DFT results

r2SCAN meta-GGA gives Mg3Hf2ZrNi3 in Amm2 an average distance from Hf to its 11 nearest neighbors of 2.933 Å.

r2SCAN meta-GGA predicts that Hf2ZrCoNi2Al3 in Amm2 has an average distance from Hf to its 11 nearest neighbors of 2.845 Å.